With HSE06 hybrid DFT, we obtain for oxygen interstitial near the heterointerface of an amorphous HfO2 film on amorphous Al2O3 (1.9 Å into the amorphous Al2O3 from interface 1, bonded to 1 Al + 2 Hf at charge +2, bonded to 2 Al + 1 Hf at charge -2) (remark: one site in one model; a metastable level; the defect moves or rebonds away from this site; not converged with the cell's size; its depth differs with its charge; this method missed its lab check) a trap energy E_T − E_V for the -1/-2 transition, with respect to the a-HfO2 valence band of 1.89 eV, a thermodynamic transition level (-1/-2), energy below the conduction band minimum of amorphous HfO2 of 3.66 eV, a trap energy E_T − E_V for the -1/-2 transition, with respect to the a-Al2O3 valence band of 1.97 eV and a thermodynamic transition level (-1/-2), energy below the conduction band minimum of amorphous Al2O3 of 3.47 eV.

With HSE06 hybrid DFT, we obtain for S-decorated O vacancy near the interface of amorphous HfO2 on amorphous SiO2 (0.3 Å into the amorphous HfO2 from interface 1) (remark: one site in one model; the passivant doesn't stay bonded at the defect; includes a wider rearrangement of the stack; an unsure charge correction; this method missed its lab check) a trap energy E_T − E_V for the +6/0 transition, with respect to the a-HfO2 valence band of 1.65 eV.

Calculations on an O vacancy near the interface of amorphous HfO2 on monolayer MoS2 (6.1 Å into the amorphous HfO2 from interface 2, at a site bonded to 3 Hf) with HSE06+D3(BJ) (remark: one site in one model; one charge is only metastable; not converged with the cell's size; a lower structure may be missing; this method missed its lab check) yield a trap energy E_T − E_V for the +2/0 transition, with respect to the a-HfO2 valence band of 4.22 eV and a thermodynamic transition level (+2/0), energy below the conduction band minimum of amorphous HfO2 of 1.33 eV.

Calculations on N on O's site near the interface of amorphous HfO2 on amorphous InGaZn4O7 (6.5 Å into the amorphous InGaZn4O7 from interface 2, at a site bonded to 1 Ga + 1 In + 2 Zn) with HSE06 hybrid DFT (remark: one site in one model; a metastable level; the glass itself may hold the carrier; includes a wider rearrangement of the stack; not converged with the cell's size; an unsure charge correction; this method missed its lab check) yield a trap energy E_T − E_V for the +3/+2 transition, with respect to the a-HfO2 valence band of 1.86 eV and a thermodynamic transition level (+3/+2), energy below the conduction band minimum of amorphous HfO2 of 3.70 eV.